First-principles data

Crystal	Space group	Case	Method	Remark	Result	measured
Sr$_2$FeNiO$_6$	Fm-3m	neutral nickel-on-iron antisite defect (Ni$_{Fe}$), cell size N$_{atoms}$ = 40	HSEsol	doubtful	cell spin magnetic moment 12 μB	-
LaNiRuGe2	I-4m2	neutral La-on-Ru antisite, 25-atom cell, from the pure elements	hybrid DFT (HSE06)	doubtful: it includes the strain energy of another functional's geometry	E$_f$ 2.2 eV	-
HfSSe	P1	antimony-for-selenium substitution (Sb$_{Se}$) (site 1 of 5), on 1 of 10 sublattice sites	PET-OMat-S+D3(BJ) (machine-learned potential)	-	substitution energy 2.6 eV	-
CsThS$_2$F	P2$_1$/m	(010) face, 8.4 Å thin film	HSE12	-	ionization potential 5.4 eV	-
Pd$_7$InSb$_2$	I4/mmm	(100) face, 8.0 Å thin film	DFT (r2SCAN)	-	mean nearest-neighbour (NN) spacing 2.648 Å; film thickness (nucleus to nucleus) 6.229 Å; shortest interatomic distance d$_{min}$ 2.561 Å	-
Ag$_3$In$_4$Sn	P3m1	neutral nitrogen interstitial defect (N$_{i}$), cell size N$_{atoms}$ = 32	BLYP	doubtful	N(E) within ~0.4 eV of E$_F$ 0.366 states/eV per atom	-
Ti3Nb2Ru5	P4/mmm	(110) surface, 4.3 Å film	DFT (PBEsol)	-	γ$_{surf}$ 2.4 J m⁻²	-
TiIr$_2$Ga	I4/mmm	neutral boron interstitial defect (B$_{i}$), 32 atoms per supercell, pure elements as reference	r²SCAN+SOC	doubtful: it includes the strain energy of another functional's geometry	E$_f$ 1.9 eV	-
Cd$_2$Zn$_4$S$_3$Se$_3$	P3m1	neutral missing zinc atom (V$_{Zn}$) (site 4 of 4), 48 atoms per supercell, pure elements as reference	r²SCAN+D4	doubtful: it includes the strain energy of another functional's geometry	E$_f$ 3.6 eV	-
TiMo$_6$	Fmmm	(100) face, 7.8 Å thin film	DFT (r2SCAN)	-	work function φ 3.9 eV	-
KLi$_2$AcBi$_2$	P-3m1	palladium-for-lithium substitution (Pd$_{Li}$), on 1 of 8 sublattice sites	MS-B86bl	doubtful: it includes the strain energy of another functional's geometry	substitution energy 0.5 eV	-
Cu$_2$GeS$_3$ (copper germanium sulfide)	Imm2	indium-for-germanium substitution (In$_{Ge}$), on 1 of 5 sublattice sites	DFT (LDA)	-	N(E) within ~0.4 eV of E$_F$ 0.239 states/eV per atom	-
Mg$_{13}$Co	C2/m	neutral missing magnesium atom (V$_{Mg}$) (site 2 of 5), supercell of 28 atoms, under magnesium-rich conditions	hybrid DFT (HSE06)	doubtful: it includes the strain energy of another functional's geometry	E$_f$ 0.9 eV	-
Sr$_2$Pd$_4$Ge$_3$Si	P-4m2	neutral germanium-on-palladium antisite defect (Ge$_{Pd}$) (site 2 of 3), cell size N$_{atoms}$ = 30	DFT (PBEsol)	-	N(E) within ~0.4 eV of E$_F$ 0.438 states/eV per atom	-
InP (indium phosphide)	P4$_2$/mnm	(001) face, 14.6 Å thin film	WC	-	CBM depth below vacuum 4.4 eV	InP (F-43m): electron affinity = 4.4 eV (approximate value)
Cs2AuMnBr6	I4/mmm	(100) surface, 7.7 Å film	hybrid DFT (HSE06)	-	ionization potential 7.2 eV	-